DFT results

| crystal | symmetry | method | mixing enthalpy with respect to P-3m1 KInMo2O8 and P-3m1 KInW2O8 [meV/atom] |
|---|---|---|---|
| InKMoO8W | P3m1, #156 | rMS-RPBEl | 0.040 |